Simulation summary

Q: What does PBE0-D3(BJ)//ωB97X-D3(BJ) give for the gas-phase dissociation S(OH)(OEt) → S(OEt) + OH (remark: not checked against measurements)?
A: The BDE(0 K) is 3.04 eV.

Q: What does r²SCAN+rVV10//rev-vdW-DF2 give for the reaction MoH2Cp2(g) + 2 SiHCl3(g) + 2 H2(g) → MoSi2(s) + 2 CpH(g) + 6 HCl(g) (remark: this method missed its lab check, putting depositions too far uphill)?
A: The reaction energy (electronic) is 3.58 eV, the ΔG at 200 °C with each gas at 1 bar is 1.50 eV, the ΔG at 300 °C with each gas at 1 bar is 1.06 eV and the ΔG at 400 °C with each gas at 1 bar is 0.63 eV.

Q: What does transition-state theory on rev-vdW-DF2//r²SCAN+rVV10 give for the reaction Ru(dmbd)(CO)3 → Ru(dmbd)(CO)2* + CO* (Ru(dmbd)(CO)3 = tricarbonyl(2,3-dimethylbutadiene)ruthenium) on bare Co(0001) (0.84 nm² cell, gas at 10 Pa) (remark: this method missed its lab check on sticking probabilities)?
A: The base-10 logarithm of the per-site net rate in s⁻¹ at 150 °C, assuming no competing reactions is 4.2, the base-10 logarithm of the per-site net rate in s⁻¹ at 250 °C, assuming no competing reactions is 4.1, the base-10 logarithm of the per-site net rate in s⁻¹ at 350 °C, assuming no competing reactions is 4.1 and the base-10 logarithm of the per-site net rate in s⁻¹ at 450 °C, assuming no competing reactions is 4.0.

Q: What does r2SCAN give for CsCl-type IrSc (r2SCAN structure)?
A: The resistivity–mean free path product, constant-λ approximation is 29.7 ×10⁻¹⁶ Ω m².

Task: estimate the ωB97M-V//ωB97X-D3(BJ) result for gaseous CFCl2I (name: dichlorofluoroiodomethane).
Answer: I 5p character of the orbital vacated on vertical ionization 89 %, Cl 3p character of the orbital vacated on vertical ionization 10 % and root-mean-square radius of the orbital emptied on vertical ionisation 1.7 Å

Task: estimate the transition-state theory on r²SCAN+rVV10 result for the reaction [C5H7O2]* + Mo(C6H6)2 → [C5H7O2]Mo(C6H6)* + C6H6 at a full inhibitor layer of acetylacetone (enol) (bound by Hacac → C5H7O2* + ½ H2; 3.4 per nm²) on bare TiN(100) (1.78 nm² cell, gas at 10 Pa) (remark: not checked against measurements; a higher saddle may lie on the way; a spectator ligand has slipped on or left its metal; a structure isn't fully relaxed; an unconfirmed saddle; with estimated vibrations).
Answer: log10 of the reactive sticking coefficient at 250 °C -37.0

Task: estimate the PBEsol ΔSCF on r²SCAN+rVV10 geometries result for an F atom (bonded to Hf) of intact adsorbed HfF4 on bare Ru(0001) (coverage 0.99 per nm²) (remark: not checked against measurements).
Answer: F 1s CLS vs. Hf-bonded F in gas-phase HfF4 (WF of the adsorbate-free surface added) -3.12 eV

Task: estimate the r2SCAN result for an O atom (bonded to 1 In and 2 Zn; 3.83 Å from the defect) at interstitial H (charge -1; as a hydroxyl; nearest metals In at 2.5 Å, Zn at 2.6 Å, In at 2.6 Å, Ga at 2.8 Å and Zn at 2.8 Å) in melt-quenched amorphous InGaZnO4 (quench rate 3 K/ps) (remark: such values missed their lab check; a learned potential made the glass; it may ionize in a larger cell; metals trap two of the electrons, and in HSE06 such forms are almost never as stable as charge +1).
Answer: NQCC C_Q for ¹⁷O 4.20 MHz and EFG tensor asymmetry 0.04

Task: estimate the r²SCAN+rVV10 result for HNMe2 adsorbed on bare MgO(100) (coverage 0.71 per nm², intact).
Answer: E_def,surf 0.10 eV, deformation energy of the adsorbate 0.01 eV, interaction energy of the strained adsorbate and surface in the distortion/interaction analysis -0.96 eV and E_ads,nl (nonlocal dispersion part of the adsorption energy) -0.23 eV

Q: What does r²SCAN on HSE06 geometries give for a vacancy of N in Si2N2O in Cmc21 (charge -2, spin 1/2, about C1 symmetry, nucleus: Si with 1 O at 1.72 Å, 2 N at 1.88 to 1.98 Å and 2 Si at 2.36 to 2.37 Å, with the most spin) (remark: the isotropic part lacks core polarization)?
A: The ²⁹Si Fermi contact term is -416 MHz and the ²⁹Si anisotropic HFCC A_aniso (A∥ = A_iso + 2A_aniso) is -24.5 MHz.

Task: estimate the ωB97M-V//ωB97X-D3(BJ) result for gaseous RuCpMe(CO) (name: carbonyl(cyclopentadienyl)(methyl)ruthenium).
Answer: Ru 4d character of the orbital vacated on vertical ionization 80 %, C 2p character of the orbital vacated on vertical ionization 11 % and root-mean-square radius of the orbital emptied on vertical ionisation 1.4 Å

Task: estimate the PBEsol + Landauer transport result for the Al-terminated θ-CuAl2(110) / 4 atomic planes of Mo2N (fcc metal with ordered N in half of its octahedral holes)(001) / Al-terminated θ-CuAl2(110) junction (listed from the bottom up, matched at 5:6:5 surface cells, strained by up to 3.2%, each crystal's close-packed rows turned from the last one's by 16° then 16°) (remark: the same calculation in r2SCAN missed its lab check on sharp joins of pure metals; an idealized interface; may not be converged; a lower structure may exist).
Answer: ASR (area-specific resistance) 3.30 fΩ m², average probability of electron reflection 75.3 % and Landauer conductance per unit cross-sectional area 0.2284 ×10¹⁵ S/m²

Task: estimate the rev-vdW-DF2 on r²SCAN+rVV10 geometries result for one Ar atom in hydrogenated amorphous silicon (a-Si:H) containing 10% hydrogen (H12Si108 supercell) (remark: not checked against measurements; a learned potential made the glass).
Answer: median percolation barrier for permeation through 5 glass cells, each measured from the free gas 3.82 eV and median percolation barrier for diffusion through 5 glass cells, each measured from its deepest site 4.04 eV

Task: estimate the BEEF-vdW on rev-vdW-DF2 geometries result for an ordered monolayer of the silanetriol C4H12O3Si (O-H* + R-Si(OH)3 → O-Si(OH)2R* + H2O, R = butyl) on hydroxylated α-Al2O3(0001), with 15.3 bridging OH per nm² (5.11 molecules per nm², 1 per cell) (remark: not checked against measurements; the silanes aren't cross-linked).
Answer: per-molecule reaction energy ΔE_r (from the uncoated surface and gaseous reactant, ΔE_r < 0 favorable) 0.35 eV

Q: What does scalar-relativistic r²SCAN give for an isolated neutral N–Na atom pair (lowest electronic state found, spin-unrestricted)?
A: The excess of α over β electrons at an interatomic distance of 0.7 Å is 0.00, the excess of α over β electrons at an interatomic distance of 0.8 Å is 0.00, the excess of α over β electrons at an interatomic distance of 0.9 Å is 0.00, the excess of α over β electrons at an interatomic distance of 1 Å is 0.00, the excess of α over β electrons at an interatomic distance of 1.1 Å is 0.00 and the excess of α over β electrons at an interatomic distance of 1.2 Å is 0.00.

Task: estimate the transition-state theory with Eckart tunneling on CCSD(T)//ωB97X-D3(BJ) result for the exchange reaction Al(CH3)2Cl(g) + SiH2Cl2(g) → AlH(CH3)Cl(g) + SiHCl2CH3(g) (remark: not checked against measurements).
Answer: log10 of the high-pressure-limit rate constant (cm³ molecule⁻¹ s⁻¹) at 100 °C -28.1, log10 of the high-pressure-limit rate constant (cm³ molecule⁻¹ s⁻¹) at 200 °C -25.5, log10 of the high-pressure-limit rate constant (cm³ molecule⁻¹ s⁻¹) at 300 °C -23.7 and log10 of the high-pressure-limit rate constant (cm³ molecule⁻¹ s⁻¹) at 400 °C -22.5

Q: What does r²SCAN+rVV10 give for B2H6 adsorbed on α-cristobalite SiO2(101) with 4.9 Si-CH3 per nm² (coverage 0.61 per nm², intact) (remark: not checked against measurements)?
A: The E_ads (negative for stable adsorption) is -0.20 eV.

Q: What does a collision-limit estimate on PBE0-D3(BJ) with Lindemann falloff give for the gas-phase reaction W(CH3)6 → W(CH3)5 + CH3 (remark: not checked against measurements)?
A: The log10(k_max / s⁻¹) at 300 °C in 100 Pa N2, with k_max an upper bound on the rate constant is 5.7.

Q: What does r²SCAN+rVV10 give for scandium- and tantalum-codoped HfO2, space group Pbcn (No. 60), cation-site fractions 12.5% Sc and 12.5% Ta (stress-free, one quasi-random Hf24Sc4Ta4O64 cell)?
A: The average AIM (Bader) charge of Sc is 2.14 e, the average AIM (Bader) charge of Hf is 2.74 e, the average AIM (Bader) charge of Ta is 3.05 e and the average AIM (Bader) charge of O is -1.35 e.

Task: estimate the PBEsol ΔSCF on r²SCAN geometries result for a defect pair of an interstitial hydrogen atom and a substitutional nitrogen atom (H_i–N_C) in carbon in Fd-3m (charge 0, atom: N with 1 H at 1.30 Å and 3 C at 1.45 Å, part of the defect) (remark: such values missed their lab check).
Answer: N 1s BE shift referenced to the nitrogen-on-carbon defect with charge +1 -3.70 eV

Q: What does optB88-vdW//rev-vdW-DF2 give for c-C(CH3)CH2CH2CHCHCH/Mo(110) (remark: the same calculation in rev-vdW-DF2 missed its lab check)?
A: The adsorption energy (negative values indicate binding) is -2.42 eV and the reaction energy of formation from gaseous CH4 and gaseous H2 is 4.52 eV.

Q: What does r²SCAN ΔSCF on r²SCAN+rVV10 geometries give for a surface Zr atom (bonded to 6 O, and to O of the adsorbate; 1.5 Å below the adsorbate-free surface's top heavy atom) beside the adsorbed product of the step (O)2Zr(C5H5)(NMe2)* + H2O → (O)2Zr(C5H5)(OH)* + HNMe2 (earlier: ZrCp(NMe2)3 binds at O-H and loses NMe2 as HNMe2, then the grafted group loses NMe2 as HNMe2 to another O-H) on hydroxylated monoclinic ZrO2(-111), with 4.5 bridging OH per nm² (coverage 0.75 per nm²) (remark: its lab check passed, but had no case like this; the product may have lower forms; less sure for a transition metal in a compound)?
A: The Zr 3d5/2 chemical shift referenced to the substrate's own Zr 3d5/2 line is 0.05 eV, the initial-state contribution to the Zr 3d5/2 core-level shift relative to the substrate peak is -0.03 eV and the ΔBE_final(Zr 3d5/2) vs. substrate peak is 0.08 eV.

Q: What does r²SCAN on r²SCAN+rVV10 geometries give for a Co atom (bonded to 5 C and Co, and to 2 Al and Ru of the surface) of intact adsorbed dicobalt hexacarbonyl tert-butylacetylene on clean RuAl(110) slab (coverage 1.00 per nm²) (remark: at best metastable, as a reacted form is lower)?
A: The net Bader charge of the cobalt atom in the ground state is 0.30 e, the Co Bader charge (core-hole state, incl. hole charge) is 0.24 e and the Bader electrons gained by the adsorbate upon core-hole creation (overestimates the charge transfer) is 0.88.

Task: estimate the B3LYP-D4/C-PCM with 12 explicit outer waters result for the uncharged aqueous species [Cu(NH2OH)(OH)] (linear, singlet, ligand bound by 1 amine N, protonated at O on N; ligand, in any protonation state: hydroxylamine).
Answer: mean copper–amine nitrogen bond length 1.921 Å, ⟨r(Cu–O_OH)⟩ 1.852 Å, n_HB donated to outer-shell waters 3 and n_HB accepted from outer-shell waters 3

Q: What does ωB97M-V//ωB97X-D3(BJ) give for the gas-phase reaction MoO2Br2 + Si(NH2)(OSiH3)3 → MoO(NHSi(OSiH3)3)(OH)Br2 (second reactant: a molecular model of an amino group on oxide; surface modeled: silicon oxynitride) (remark: another of the model's groups binds in the highest saddle, which may lie too low)?
A: The κ_Eck at 100 °C for the highest-lying TS is 3.1, the κ_Eck at 200 °C for the highest-lying TS is 1.9, the κ_Eck at 300 °C for the highest-lying TS is 1.5 and the κ_Eck at 400 °C for the highest-lying TS is 1.4.

Q: What does r²SCAN+rVV10//rev-vdW-DF2 give for the reaction AlH(dmap)* → AlH* + dmap* on Cu(111) (dmap: 1-dimethylamino-2-propoxide) (remark: this method puts whole depositions too far uphill)?
A: The Δ_rE for separately adsorbed species is 1.23 eV.

Task: estimate the r²SCAN+rVV10 with PBEsol's Born charges and ε∞ result for anatase TiO2 with 1 Pb for Ti and 2 interstitial H in 8 formula units (lowest arrangement found, stress-free, space group P2, the ideal anatase cell's axes a ≤ b, single domain at 0 K and fixed strain) (remark: this method missed its lab check).
Answer: effective k value along b over ±1 MV/cm 35.8, electric-field-induced polarisation at 1 MV/cm along the stiffer of +b and −b 3.07 μC cm⁻², stored energy density U under an electric field of 1 MV/cm in the less polarizable sense along b 1.53 J/cm³, b-axis polarisation at 1 MV/cm relative to zero field (softer sense) 3.10 μC cm⁻² and stored energy density U under an electric field of 1 MV/cm in the more polarizable sense along b 1.54 J/cm³

Q: What does ωB97M-V/C-PCM//B3LYP-D4 give for the aqueous cleavage of the Si-Si bond of SiH2(OH)-SiH2PH2 (a cluster model of phosphorus-doped silicon) by F⁻ (3 further explicit waters, etchant at 1 mol/L, associative path) (remark: this method missed its lab check)?
A: The Δ‡G at 25 °C (greatest increase from the reactants or any preceding local minimum) is 47.0 kJ/mol and the log10 of the per-bond transition state theory rate in s⁻¹ at 25 °C in 1 M etchant is 4.6.

Task: estimate the PBE0-D3(BJ)//ωB97X-D3(BJ) result for the CoCl2 + F⁻ channel of DEA to gaseous CoFCl2 (remark: not checked against measurements).
Answer: thermochemical threshold at 0 K -0.37 eV

Task: estimate the HSE06-D3(BJ)//r²SCAN+rVV10 with a ωB97M-V cluster correction result for the reaction Cl* + H* → HCl(g) (recombinative desorption) at the two atoms of one dimer (Ge-Cl and Sn-H) on otherwise H-covered Ge(001)-2×1 (2.56 nm² cell) (remark: r2SCAN+rVV10 missed its lab check on barriers).
Answer: forward activation energy 1.87 eV, reverse barrier from the adsorbed products 0.38 eV and overall energy barrier including desorption (largest rise from any state to a later one) 1.87 eV

Task: estimate the PBEsol result for a single Ir adatom on Ir(111) with Zr in a quarter of its top layer (remark: not checked against measurements; functionals disagree on its spin; the added element's arrangement is assumed).
Answer: ΔE_hop, easy direction 0.838 eV and adatom–surface atom exchange barrier, E_ex 1.272 eV

Q: What does r²SCAN+rVV10 give for Y-substituted polar orthorhombic HfO2 with Y on 6.25% of cation sites and 1.56% of the O sites vacant to compensate it (stress-free, one quasi-random Hf30Y2O63 cell, uniform polarization reversal with oxygen crossing the cation planes, through Pbcm)?
A: The mean anion displacement between the two polarization states, relative to the cations is 0.706 Å and the effective charge of an anion over its travel is -2.03 e.